Simulation summary

Al (aluminum) (No. 225), Ti randomly substituted for Al, concentration of 12.0 per 100 host sites by DFT-PBEsol -> shortest distance from Ti to the nearest Ti 2.75 Å, shortest distance from Ti to the nearest Al 2.71 Å, shortest distance from Al to the nearest Al 2.70 Å
Al₃Ti (titanium trialuminide) (No. 139), site-exchange disorder, D0₂₂, LRO parameter 0.00 on a scale from 0 (random) to 1 (ordered), ferromagnetic initial moments by DFT-PBEsol (remark: a cell changed shape, which a film might not allow; relaxed without spin) -> shortest distance from Ti to the nearest Ti 2.72 Å, shortest distance from Ti to the nearest Al 2.69 Å, shortest distance from Al to the nearest Al 2.69 Å